Simulation summary

1. ZnIn2GeAs4 [I-42m]: SG4 softest optical mode frequency at q = 0 (negative if unstable) 51.45 cm^-1
2. hexagonal Ni<sub>2</sub>In [P6<sub>3</sub>/mmc]: PBEsol+DMFT largest persistent d-electron local moment in the paramagnet 0.137 Bohr magnetons, instantaneous d-shell moment (maximum over sites) 1.001 Bohr magnetons, ratio of the quasiparticle effective mass to the band mass 1.505